DFT results

Compound	Symmetry	Method	Remark	Hole mass (harmonic mean over directions) [m_e]
CsInVCl6	P312	r²SCAN	not the ground state; doubtful	7.559